Simulation summary

## Ir(PH$_3$)(g) dissociating to Ir(g) and PH$_3$(g)
r2SCAN-D4//ωB97X-D3(BJ) results
remark: not checked against measurements; includes a large, rough spin-orbit shift
D_0: 2.28 eV

## gas-phase dissociation ZrCp(NMe2) → ZrCp + NMe2
PBE0-D3(BJ)//ωB97X-D3(BJ) results
remark: not checked against measurements; a ground state's spin is unsure
D_0: 3.64 eV

## the gas-phase dissociation Fe(CO)3(NMe3) → Fe(CO)3 + NMe3
B2GP-PLYP-D3(BJ)//ωB97X-D3(BJ) results
remark: not checked against measurements; spin-contaminated
D_0: 1.04 eV

## Cl atom loss from gaseous SnCl$_3$(NH$_2$) to form SnCl$_2$(NH$_2$)
ωB97M-V//ωB97X-D3(BJ) results
remark: not checked against measurements
D_0: 3.61 eV

## gas-phase dissociation AsCl2(SMe) → AsCl(SMe) + Cl
B2GP-PLYP-D3(BJ)//ωB97X-D3(BJ) results
remark: not checked against measurements
D_0: 3.15 eV

## gas-phase dissociation HfCl3(OSiMe3) → HfCl2(OSiMe3) + Cl
B2GP-PLYP-D3(BJ)//ωB97X-D3(BJ) results
remark: not checked against measurements
D_0: 5.35 eV

## the gas-phase dissociation SF3Br → SF2Br + F
ωB97M-V//ωB97X-D3(BJ) results
remark: not checked against measurements
D_0: 3.75 eV

## gas-phase dissociation Si(OMe)3(OiPr) → Si(OMe)2(OiPr) + OCH3
PBE0-D3(BJ)//ωB97X-D3(BJ) results
remark: not checked against measurements
D_0: 5.02 eV

## Br atom loss from gaseous FeBr(CO) to form Fe(CO)
CCSD(T)//ωB97X-D3(BJ) results
remark: not checked against measurements; a ground state's spin is unsure
D_0: 4.37 eV

## gas-phase dissociation Ru(allyl)I(CO) → Ru(allyl)(CO) + I
ωB97M-V//ωB97X-D3(BJ) results
remark: not checked against measurements
D_0: 2.70 eV

## Cl atom loss from gaseous TaF$_2$Cl$_2$ to form TaF$_2$Cl
CCSD(T)//ωB97X-D3(BJ) results
remark: not checked against measurements
D_0: 4.10 eV

## H atom loss from gaseous CHF$_2$CN to form CF$_2$CN, parent molecule: difluoroacetonitrile
r2SCAN-D4//ωB97X-D3(BJ) results
remark: not checked against measurements
D_0: 3.75 eV

## the gas-phase dissociation AlHBr2 → AlBr2 + H
B2GP-PLYP-D3(BJ)//ωB97X-D3(BJ) results
remark: not checked against measurements
D_0: 3.39 eV

## the gas-phase dissociation ScCl2(SMe) → ScCl2 + SMe
B2GP-PLYP-D3(BJ)//ωB97X-D3(BJ) results
remark: not checked against measurements
D_0: 3.88 eV

## gas-phase dissociation Te(SiMe3)F → TeF + SiMe3
PBE0-D3(BJ)//ωB97X-D3(BJ) results
remark: not checked against measurements
D_0: 2.82 eV

## the gas-phase dissociation TiCp(OH)3 → Ti(OH)3 + Cp
ωB97M-V//ωB97X-D3(BJ) results
remark: not checked against measurements
D_0: 2.78 eV

## gas-phase dissociation AcOnBu → nBu + OAc, parent molecule: butyl acetate
ωB97M-V//ωB97X-D3(BJ) results
remark: not checked against measurements
D_0: 3.86 eV

## the gas-phase dissociation WO2H2 → W(O)H2 + O
r2SCAN-D4//ωB97X-D3(BJ) results
remark: not checked against measurements
D_0: 7.69 eV

## gas-phase dissociation SbMe2(NHMe) → SbMe2 + NHMe
ωB97M-V//ωB97X-D3(BJ) results
remark: not checked against measurements
D_0: 2.47 eV

## B(AsH$_3$)(g) dissociating to B(g) and AsH$_3$(g)
B2GP-PLYP-D3(BJ)//ωB97X-D3(BJ) results
remark: not checked against measurements
D_0: 0.22 eV

## gas-phase dissociation Hf(OiPr)2 → Hf(OiPr) + OiPr
B2GP-PLYP-D3(BJ)//ωB97X-D3(BJ) results
remark: not checked against measurements
D_0: 5.40 eV

## Cl atom loss from gaseous IrF$_2$Cl to form IrF$_2$
ωB97M-V//ωB97X-D3(BJ) results
remark: not checked against measurements
D_0: 2.40 eV

## the gas-phase dissociation ZnMeI → ZnI + CH3
CCSD(T)//ωB97X-D3(BJ) results
remark: not checked against measurements
D_0: 3.15 eV

## the gas-phase dissociation ZrCl3(OtBu) → ZrCl2(OtBu) + Cl
PBE0-D3(BJ)//ωB97X-D3(BJ) results
remark: not checked against measurements
D_0: 4.99 eV